DFT results

1. zirconium(IV) silicate in I41/amd, B_Zr defect: DFT-r2SCAN Bader charge of the B atom (defect charge +3) 2.45 e, Bader charge of the B atom (defect charge +2) 2.45 e, Bader charge of the B atom (defect charge -1) 2.45 e